DFT results

PBEsol+DMFT predicts that NiO (No. 166) (uniaxial [1-100] strain of -1%) has a maximum long-time d-shell magnetic moment in the paramagnetic phase of 1.877 μB and a max. d-shell μ<sub>inst</sub> of 1.907 μB.
PBEsol+DMFT predicts that CHfMoN (No. 157) has a maximum long-time d-shell magnetic moment in the paramagnetic phase of 0.192 μB, a max. d-shell μ<sub>inst</sub> of 1.753 μB and a quasiparticle mass enhancement of 1.079.
PBEsol+DMFT predicts that Pd4PtAg4 (I4/mmm) (+2% uniaxial strain along [001]) has a maximum long-time d-shell magnetic moment in the paramagnetic phase of 0.037 μB, a max. d-shell μ<sub>inst</sub> of 0.643 μB and a quasiparticle mass enhancement of 1.045.
PBEsol+DMFT predicts that CdNbPt<sub>2</sub> (No. 123) has a maximum long-time d-shell magnetic moment in the paramagnetic phase of 0.108 μB, a max. d-shell μ<sub>inst</sub> of 1.725 μB and a quasiparticle mass enhancement of 1.075.
PBEsol+DMFT predicts that ClOV (No. 12) has a maximum long-time d-shell magnetic moment in the paramagnetic phase of 1.971 μB and a max. d-shell μ<sub>inst</sub> of 2.184 μB.
PBEsol+DMFT predicts that NbCoNiAl (F-43m) (at 4.5 GPa) has a maximum long-time d-shell magnetic moment in the paramagnetic phase of 0.442 μB, a max. d-shell μ<sub>inst</sub> of 1.718 μB and a quasiparticle mass enhancement of 1.528.
PBEsol+DMFT predicts that Co<sub>2</sub>FePd<sub>5</sub> (No. 139) has a maximum long-time d-shell magnetic moment in the paramagnetic phase of 2.975 μB and a max. d-shell μ<sub>inst</sub> of 3.086 μB.
PBEsol+DMFT predicts that MgTiIrIn (F-43m) has a maximum long-time d-shell magnetic moment in the paramagnetic phase of 0.044 μB and a max. d-shell μ<sub>inst</sub> of 1.645 μB.
PBEsol+DMFT gives Co<sub>2</sub>Ni<sub>2</sub>Ru (No. 166) ((0001)-plane biaxial strain: +1.6%, cell clamped out of plane) a maximum long-time d-shell magnetic moment in the paramagnetic phase of 1.082 μB, a max. d-shell μ<sub>inst</sub> of 1.728 μB and a quasiparticle mass enhancement of 2.554.
PBEsol+DMFT predicts that AuMoZr<sub>2</sub> (No. 123) (shear strain of +2.25% between the [100] and [001] directions) has a maximum long-time d-shell magnetic moment in the paramagnetic phase of 0.021 μB, a max. d-shell μ<sub>inst</sub> of 1.704 μB and a quasiparticle mass enhancement of 1.037.
PBEsol+DMFT gives CsIO<sub>6</sub>Ti (No. 149) (ε<sub>biax</sub> = -2% in the (0001) plane) a maximum long-time d-shell magnetic moment in the paramagnetic phase of 0.000 μB and a max. d-shell μ<sub>inst</sub> of 1.153 μB.
PBEsol+DMFT predicts that C<sub>3</sub>SiTiW (No. 156) has a maximum long-time d-shell magnetic moment in the paramagnetic phase of 0.098 μB, a max. d-shell μ<sub>inst</sub> of 1.468 μB and a quasiparticle mass enhancement of 1.045.
PBEsol+DMFT predicts that CNi<sub>3</sub>Pd (No. 221) has a maximum long-time d-shell magnetic moment in the paramagnetic phase of 0.192 μB, a max. d-shell μ<sub>inst</sub> of 1.073 μB and a quasiparticle mass enhancement of 1.566.
PBEsol+DMFT gives CaMn2P2 (P-3m1) (+1.5% uniaxial strain along [0001]) a maximum long-time d-shell magnetic moment in the paramagnetic phase of 2.965 μB and a max. d-shell μ<sub>inst</sub> of 3.273 μB.
PBEsol+DMFT gives Co<sub>3</sub>LaPd<sub>2</sub> (No. 65) (uniaxial [010] strain of -3%) a maximum long-time d-shell magnetic moment in the paramagnetic phase of 1.217 μB, a max. d-shell μ<sub>inst</sub> of 1.724 μB and a quasiparticle mass enhancement of 3.453.
PBEsol+DMFT predicts that TiAl3-type Pt<sub>3</sub>V has a maximum long-time d-shell magnetic moment in the paramagnetic phase of 0.658 μB, a max. d-shell μ<sub>inst</sub> of 1.976 μB and a quasiparticle mass enhancement of 1.399.
PBEsol+DMFT gives RuPt4 (R-3m) a maximum long-time d-shell magnetic moment in the paramagnetic phase of 0.218 μB, a max. d-shell μ<sub>inst</sub> of 1.608 μB and a quasiparticle mass enhancement of 1.066.
PBEsol+DMFT gives MnPd<sub>5</sub> (No. 189) (remark: not the ground state) a maximum long-time d-shell magnetic moment in the paramagnetic phase of 4.142 μB and a max. d-shell μ<sub>inst</sub> of 4.216 μB.
PBEsol+DMFT predicts that K<sub>3</sub>NbSeTe<sub>3</sub> (No. 160) has a maximum long-time d-shell magnetic moment in the paramagnetic phase of 0.000 μB and a max. d-shell μ<sub>inst</sub> of 1.695 μB.
PBEsol+DMFT predicts that Cd<sub>2</sub>Co<sub>4</sub>InMn (No. 47) has a maximum long-time d-shell magnetic moment in the paramagnetic phase of 3.357 μB and a max. d-shell μ<sub>inst</sub> of 3.553 μB.
PBEsol+DMFT predicts that CoPt3 (Pm-3m) has a maximum long-time d-shell magnetic moment in the paramagnetic phase of 1.764 μB and a max. d-shell μ<sub>inst</sub> of 1.980 μB.
PBEsol+DMFT gives MoNZr (No. 129) (external pressure of 16 GPa) a maximum long-time d-shell magnetic moment in the paramagnetic phase of 0.096 μB, a max. d-shell μ<sub>inst</sub> of 1.727 μB and a quasiparticle mass enhancement of 1.067.
PBEsol+DMFT predicts that Ni<sub>2</sub>Si<sub>2</sub>V (No. 139) has a maximum long-time d-shell magnetic moment in the paramagnetic phase of 0.730 μB, a max. d-shell μ<sub>inst</sub> of 2.044 μB and a quasiparticle mass enhancement of 1.643.
PBEsol+DMFT predicts that CMo<sub>2</sub>N<sub>2</sub>Ti (No. 156) has a maximum long-time d-shell magnetic moment in the paramagnetic phase of 0.166 μB, a max. d-shell μ<sub>inst</sub> of 1.688 μB and a quasiparticle mass enhancement of 1.159.